First-principles data

Ba2FeNbO6 (barium ferroniobate) (P4/mmm), +1% equibiaxial strain in (001) / PBEsol / lattice constant a: 4.034 Å / lattice constant c: 8.175 Å / density: 6.484 g/cm³ / mean distance to the nearest neighbour: 2.146 Å / shortest distance from Nb to its first shell of neighbours: 1.954 Å / longest distance from Nb to its first shell of neighbours: 2.017 Å
SnSi4 (R3m), -1.2% biaxial strain in the (0001) plane / PBEsol / lattice constant a: 3.944 Å / lattice constant c: 49.47 Å / density: 3.454 g/cm³ / mean distance to the nearest neighbour: 2.385 Å / shortest distance from Sn to its first shell of neighbours: 2.505 Å / longest distance from Sn to its first shell of neighbours: 2.588 Å
GdAuAl (Pnma) / PBE+U / lattice constant a: 7.318 Å / lattice constant b: 4.516 Å / lattice constant c: 7.816 Å
MnBN2 (P-3m1), at 8 GPa / rev-vdW-DF2 / lattice constant a: 2.582 Å / lattice constant c: 12.09 Å / density: 4.458 g/cm³ / mean distance to the nearest neighbour: 1.622 Å